Simulation summary

HSE06 predicts that the tetragonal Ti2TaFe (110) surface (P4/mmm) (slab thickness = 10.5 Å) has a calculated E_gap of 0.00 eV. r²SCAN gives the tetragonal Ti2Pd2GaBi (110) surface (I-42d) (slab thickness = 4.3 Å) a surface energy γ of 1.31 J m-2. HSEsol predicts that a (11-20)-oriented film of SrGeF (≈8-Å-thick layer, indices in the ordered crystal's lattice basis) has an E_vac − E_VBM of 3.55 eV. r2SCAN-L predicts that a neutral Ga-on-Zr antisite (Ga_Zr) in tetragonal ZrGaSe (P4/nmm) (24-atom cell, chemical potentials of the pure elements) (remark: doubtful: it includes the strain energy of another functional's geometry) has a defect formation enthalpy ΔHf of 3.27 eV. GGA-PBEsol predicts that the (101) surface of VWGe4 (P4/mmm) (9.1 Å film) has a density of electronic states g(E) within roughly 0.2 eV on either side of the Fermi level of 0.627 states/eV per atom. r2SCAN+rVV10 predicts that the tetragonal Co8Sn (100) surface (I4/mmm) (slab thickness = 11.3 Å) (remark: doubtful: it includes the strain energy of another functional's geometry) has a surface energy γ of 2.68 J m-2. r²SCAN predicts that the monoclinic Au6In3Sb2 (001) surface (P21/c) (slab thickness = 9.8 Å) (remark: doubtful: the cells may differ in a second way, such as a distortion that only some of them made, so their differences needn't come from the stated change) has a work function Φ of 4.42 eV. BEEF-vdW predicts that A15 Cr has a density of electronic states g(E) within roughly 0.4 eV on either side of the Fermi level of 0.854 states/eV per atom. LDA gives HgZn2S3 (P21) an electron effective mass m* of 0.09 m0. r²SCAN predicts that the tetragonal Hf2RuGe2 (100) surface (P4/mbm) (slab thickness = 6.4 Å) has a work function Φ of 4.25 eV. SOGGA gives Mo replacing Ta (Mo_Ta) in tetragonal Na2LiTaS4 (P-42m) (1 out of 4) a calculated largest gap near EF of 2.175 eV and a calculated electronic gap between occupied and empty levels of 0.000 eV. r2SCAN+SOC gives the (10-10) surface of TaMoAs2 (P-3m1) (8.6 Å film) a work function Φ of 4.62 eV. BEEF-vdW gives the tetragonal CoPtNi3Al3 (110) surface (P4mm) (slab thickness = 10.0 Å) a density of electronic states g(E) within roughly 0.2 eV on either side of the Fermi level of 0.647 states/eV per atom. GGA-PBEsol gives a neutral Au interstitial (Au_i) in tetragonal Y2Au2Sn (P42/mnm) (periodic cell with 40 atoms) a density of electronic states g(E) within roughly 0.4 eV on either side of the Fermi level of 0.457 states/eV per atom. HSE06 predicts that hexagonal Zr3Ti3CoSeS (P-6) has a formation energy from the elements of -0.81 eV atom⁻¹. LDA+U gives the tetragonal MgNd2Ni2 (100) surface (P4/mbm) (slab thickness = 3.7 Å) (remark: doubtful: it includes the strain energy of another functional's geometry) a surface energy γ of 1.21 J m-2. r²SCAN gives the tetragonal YbGa2Al2 (100) surface (I4/mmm) (slab thickness = 8.3 Å) a calculated E_gap of 0.00 eV. rVV10 gives a 2D slab of rhombohedral SiSbTe3 (R-3) (4-layer) an E_vac − E_VBM of 4.87 eV. GGA-PBEsol gives the neutral Cl vacancy (V_Cl) (site 1 of 2) in rhombohedral Li2AgBiCl6 (R3) (periodic cell with 30 atoms) a total magnetization of the cell of 1 μ_B and a largest local spin magnetic moment μ_spin of 0.333 μ_B. HSE06 gives the trigonal Cd3HgS2Te2 (11-20) surface (P3m1) (slab thickness = 8.7 Å) an E_vac − E_VBM of 5.90 eV. HSE06 predicts that Al replacing Si (Al_Si) in monoclinic BaSi2TeO8 (C2/m) (1 out of 6) has a unit-cell parameter a of 8.248 Å, a b-axis length of 5.308 Å, a c-axis length of 7.952 Å, a mean dopant–neighbour distance over the 4 closest atoms of 1.747 Å and a relative change in mean atomic volume of 1.545 %. r²SCAN predicts that the (100) surface of In2AlSb3 (Pmmn) (10.0 Å film) has a density of electronic states g(E) within roughly 0.2 eV on either side of the Fermi level of 0.325 states/eV per atom. HSE06 gives a (001)-oriented film of Fe3Co4 (film thickness ~10 Å, {100}-oriented with respect to the parent cubic axes, Mn in place of the outermost Co) a calculated E_gap of 0.00 eV. HSE06 gives monoclinic K2NaInAs2 (C2/c) a calculated largest gap near EF of 1.319 eV and a calculated electronic gap between occupied and empty levels of 1.319 eV.